Computed values

Within r2SCAN meta-GGA, V_O–H complex near the a-HfO<sub>2</sub>/a-InGaZnO<sub>4</sub> interface (z = 6.3 Å into amorphous InGaZnO<sub>4</sub>, with z = 0 at interface 1) (remark: one site in one model; a nearby site is lower; a lower state of another sort isn't counted; a lower structure may be missing; the passivant doesn't stay bonded at the defect; includes a wider rearrangement of the stack; its depth differs with its charge; not checked against measurements) is found to have a binding energy (positive if bound) relative to interstitial H 5.8 Å into the amorphous InGaZnO<sub>4</sub>, Fermi level at the VBM of amorphous InGaZnO<sub>4</sub> of -0.38 eV, an E<sub>b</sub> (positive if bound) vs. interstitial H 5.8 Å into amorphous InGaZnO<sub>4</sub>, E<sub>F</sub> at mid-gap of amorphous InGaZnO<sub>4</sub> of -0.38 eV and an E<sub>b</sub>(H) referenced to H interstitial 5.8 Å inside a-InGaZnO<sub>4</sub>, bound > 0, E<sub>F</sub> = E<sub>C</sub> of a-InGaZnO<sub>4</sub> of -0.38 eV.